Simulation summary

Task: estimate the r2SCAN+rVV10 result for the reaction N-H* + HfI4 → N-HfI3* + HI on β-Si₃N₄(0001) with mixed OH/NH termination (6.0 and 6.0 groups per nm², respectively) (slab cell with a surface area of 1.50 nm²) (remark: other bonds change too; the slab has a lower form).
Answer: length of the new Hf-N bond in the product 2.13 Å

Task: estimate the r2SCAN+rVV10 result for the reaction O-HfCl3* + MeNH2 → O-HfCl2(NHMe)* + HCl (co-reactant's ligand exchange; following O-H* + HfCl4 → O-HfCl3* + HCl; the grafted Hf is bonded to one O and one OH of the surface) on α-cristobalite SiO2(101) with 4.9 single silanols per nm² (1.63 nm² cell).
Answer: Hf-N bond length of the newly formed bond in the product 2.00 Å